## interstitial F in amorphous In-Ga-Zn oxide (In:Ga:Zn = 10:1:1), Fermi level at the conduction band minimum, against ½F2
HSE06 results
remark: a learned potential made the glass; not checked against measurements
SD of E$_{form}$ over sites (charge state -1): 0.34 eV

## amorphous InGaZnO4, O atom (bonded to 1 In, 1 Ga and 1 Zn; to 1 In, 1 Ga and 2 Zn without the defect; 3.54 Å from the defect) at interstitial H (charge -1; as a hydroxyl; nearest metals Ga at 2.3 Å, Ga at 2.4 Å, Ga at 2.7 Å, Zn at 2.7 Å and Zn at 2.7 Å)
HSE06 on r²SCAN geometries results
remark: such values missed their lab check; a learned potential made the glass; the structure isn't a minimum in HSE06; it may ionize in a larger cell; metals trap two of the electrons, and in HSE06 such forms are almost never as stable as charge +1; includes a lasting rearrangement of the glass; the sign means little, as η is near 1
¹⁷O quadrupolar coupling constant C_Q: 4.74 MHz

## gas-phase reaction CoCl2(PMe3) → CoCl2 + PMe3
a collision-limit estimate on CCSD(T)//PBE0-D3(BJ) results
remark: not checked against measurements; a ground state's spin is unsure
common logarithm of an upper bound on the high-pressure-limit rate constant in s⁻¹ at 200 °C: 3.1
common logarithm of an upper bound on the high-pressure-limit rate constant in s⁻¹ at 300 °C: 5.5
common logarithm of an upper bound on the high-pressure-limit rate constant in s⁻¹ at 400 °C: 7.2

## bare Mo(110) surface, C atom (bonded to O and Ru, and to 2 Mo of the surface) of intact adsorbed RuCpEt(CO)2, at a coverage of 0.89/nm²
r²SCAN+rVV10 results
bonded C–O distance: 1.26 Å
bonded C–Ru distance: 2.14 Å
minimum adsorbate–substrate bond length d(C–Mo): 2.04 Å
longest adsorbate–surface C–Mo bond: 2.23 Å
vertical distance above the highest heavy atom of the adsorbate-free surface: 1.7 Å

## NiCp2 adsorbed on hydroxylated α-Al2O3(0001), with 15.3 bridging OH per nm², non-dissociative adsorption, θ = 0.73 nm⁻²
r²SCAN+rVV10 results
surface deformation energy: 0.02 eV
adsorbate preparation energy: 0.01 eV
E$_{int}$ between the deformed adsorbate and surface: -0.78 eV
non-local dispersion part of the adsorption energy: -0.43 eV

## wurtzite Al$_{0.67}$Sc$_{0.33}$N with 4.17% Hf on the cation sublattice and 4.17% C on the anion sublattice, fully relaxed Al$_{30}$Sc$_{16}$Hf$_2$C$_2$N$_{46}$ supercell, one special quasi-random structure
GGA-PBEsol results
remark: the same calculation in HSE06 missed its lab check
theoretical energy band gap (counting any defect levels): 2.19 eV

## gas-phase protolysis Ru(CH3)Cp(CO)2 + HI → RuCpI(CO)2 + CH4
PBE0-D3(BJ)//ωB97X-D3(BJ) results
remark: the same calculation in ωB97M-V missed its lab check on transition metals' reaction enthalpies
H(products) − H(reactants) at 298 K: -149.3 kJ/mol

## gas-phase protolytic ligand exchange between Al(CH$_3$)$_3$ and HN(CH$_3$)$_2$ forming Al(N(CH$_3$)$_2$)(CH$_3$)$_2$ and CH$_4$
CCSD(T)//ωB97X-D3(BJ) results
remark: the same calculation in ωB97M-V missed its lab check on activation energies
Δ‡H at 298 K (singlet PES, referenced to separated reactants): 8.8 kJ/mol

## gas-phase reaction [ZnMeF]2 → 2 ZnMeF
ωB97M(2)//PBE0-D3(BJ) results
remark: not checked against measurements
enthalpy of dissociation at 298 K: 111.0 kJ/mol

## tetragonal (P42/nmc) ZrO$_2$:Mn with Mn at a cation-site fraction of 9.38% and compensating V_O at an O-site fraction of 4.69%, fully relaxed Zr$_{29}$Mn$_3$O$_{61}$ supercell, one special quasi-random structure
HSE06 results
remark: not checked against measurements; an electronic state is unsure
theoretical energy band gap (counting any defect levels): 3.90 eV

## HfO$_2$:Sn (Pca2₁, Sn on 6.25% of cation sites), ε$_{biax}$ = +2%, (111) film, one Hf$_{30}$Sn$_2$O$_{64}$ SQS, monodomain, axes: 1 long, 3 along P (P = 0 in fluorite)
GGA-PBEsol results
remark: not checked against measurements
elastic constant C$_{44}$: 84 GPa
elastic constant C$_{55}$: 62 GPa
elastic constant C$_{66}$: 111 GPa

## CH$_3$C(C)CH$_3$ adsorbed on the Ru (10$\bar{1}$5) facet
optB88-vdW//rev-vdW-DF2 results
remark: the same calculation in rev-vdW-DF2 missed its lab check
ΔE$_{form}$ (ref. CH$_4$(g) and H$_2$(g)): 2.34 eV

## amorphous Ta$_2$O$_5$ film with TiN(001) top and bottom electrodes and 5.2 × 10¹⁴ cm⁻² of extra oxygen, O atom (bonded to 3 Ta at 1.98 to 2.18 Å; 4.8 Å into the amorphous Ta2O5 from the electrode's outer plane) in a stack
r²SCAN results
remark: one small model of the interface
net atomic charge of O from Bader analysis of the ground state: -1.25 e
occupancy gain of the atom carrying the core hole (states within about ±1 eV of E$_F$): 0.00

## fcc Rh asymmetric Σ75 grain boundary (3 $\bar{4}$ 0)/(2 $\bar{1}$1 10) (52.2°) with interstitial C, number 73 of 141 candidate sites, most stable first, ranked by a machine-learned force field, solute areal density 0.92 nm⁻²
LAK + Landauer transport results
remark: the same calculation in r2SCAN missed its lab check on pure metals' clean boundaries
Δγ$_{GB}$ (specific resistance change from the clean GB): 0.015 fΩ m²
specific resistance (resistance × area): 0.417 fΩ m²
⟨R⟩ for electrons impinging from the (3 $\bar{4}$ 0) grain: 49.7 %
⟨R⟩ for electrons impinging from the (2 $\bar{1}$1 10) grain: 49.2 %
ballistic Landauer conductance per unit area: 1.184 ×10¹⁵ S/m²

## 3C-SiC (F-43m) with Sb on 3.7% of the C sites (1.8×10²¹ cm⁻³), periodic array of neutral dopants, at the undoped r2SCAN lattice, no spin-orbit coupling
HSE06 on r²SCAN geometries results
remark: not checked against measurements
Fermi level position with respect to the conduction band edge (E$_F$ − E$_c$): 0.676 eV

## additional Al atom dissolved in a-SiC:H (42% H), charge: +1, configurational average over supercells
r²SCAN+rVV10 on r²SCAN geometries results
remark: not checked against measurements; the glass is a bond-switching model; a lower path may be missing
effective migration barrier over 10 Å, measured from the lowest site: 3.01 eV

## amorphous HfO$_2$ with a surface OH density of 6.7 nm⁻², C atom (in C5H9O2; bonded to 2 O and C) of reacted tBuCOOH (split into C5H9O2 (on Hf) and H (on O)), at a coverage of 0.84/nm²
r²SCAN ΔSCF on r²SCAN+rVV10 geometries results
remark: not checked against measurements; one small patch, and a learned potential made the glass; other products may be lower; less sure, as electrons probably drifted into a level that the hole pulls down
core-level C 1s binding-energy shift (relative to C bonded to 2 O and C in gaseous tBuCOOH): -1.79 eV
final-state (screening) part of the C 1s shift (relative to C bonded to 2 O and C in gaseous tBuCOOH): -1.63 eV

## scission of CH$_2$CNH* into CH$_2$CN* and H* on the (011) face of IrSi terminated by Si (axes b < a < c)
harmonic transition-state theory on rev-vdW-DF2 results
remark: this method missed its lab check on barriers
log10 of the forward rate constant in s⁻¹ at 200 °C: -1.3
log10 of the forward rate constant in s⁻¹ at 300 °C: 1.2
log10 of the forward rate constant in s⁻¹ at 400 °C: 3.0
base-10 logarithm of the per-site reverse rate constant in s⁻¹ at 300 °C and unit coverages: 2.7
log₁₀ of the surface reaction probability per collision from the gas phase at 300 °C: 0.0

## gas-phase reaction Co(CF3)(CO)4 → Co(CF3)(CO)3 + CO
a collision-limit estimate on r²SCAN-D4//PBE0-D3(BJ) results
remark: not checked against measurements; a ground state's spin is unsure
common logarithm of an upper bound on the high-pressure-limit rate constant in s⁻¹ at 200 °C: 1.4
common logarithm of an upper bound on the high-pressure-limit rate constant in s⁻¹ at 300 °C: 4.5
common logarithm of an upper bound on the high-pressure-limit rate constant in s⁻¹ at 400 °C: 6.6

## SrTl [No. 221], structure optimized with r2SCAN
r²SCAN + Boltzmann transport with a constant mean free path results
remark: this method missed its lab check; the bands' parts of the mean Hall coefficient nearly cancel, so unequal scattering could change even its sign
apparent charge-carrier density from the modulus of the mean Hall constant at 295 K: 10.6 ×10²² cm⁻³
μ$_H$(295 K) per nm of mean free path: 0.429 cm² V⁻¹ s⁻¹

## isolated Ca⁰–Fe⁰ atom pair, lowest state found, a positive value means Fe is the positive end of the dipole
scalar-relativistic r²SCAN results
electric dipole moment at an internuclear distance of 1.8 Å: -4.74 D
electric dipole moment at an internuclear distance of 2 Å: -4.35 D
electric dipole moment at an internuclear distance of 2.2 Å: -0.34 D

## diamond cubic Si [No. 227], interstitial H next to interstitial Fe (H$_{i}$–Fe$_{i}$), charge +1, spin 1, about Cs symmetry, nucleus: Si with 4 Si at 2.35 to 2.38 Å and 1 Fe at 2.83 Å, 2.83 Å from the atom with the most spin, mean of 2 alike
HSE06 results
remark: the isotropic part lacks core polarization
²⁹Si A-tensor principal component of least magnitude: -7.28 MHz
²⁹Si principal hyperfine coupling constant (intermediate in magnitude): -8.39 MHz
²⁹Si HF tensor principal value A$_{ii}$ (largest in magnitude): -10.0 MHz

## the reaction HF* → F* + H* on Al-terminated Al3Ti(110)
rev-vdW-DF2 results
remark: not checked against measurements
reaction energy with each species adsorbed separately: -1.39 eV

## non-crystalline In–Ga–Zn oxide with [In]:[Ga]:[Zn] = 2:2:1, In atom (bonded to 6 O; to 5 O without the defect; 2.81 Å from the defect) at interstitial H (charge -1; as a hydroxyl; nearest metals In at 2.6 Å, In at 2.6 Å, In at 2.7 Å, Ga at 2.8 Å and In at 2.8 Å)
LAK on r²SCAN geometries results
remark: such values missed their lab check, which had only other elements; a learned potential made the glass; it may ionize in a larger cell; metals trap two of the electrons, and in HSE06 such forms are almost never as stable as charge +1; the sign means little, as η is near 1
¹¹⁵In C_Q: 228 MHz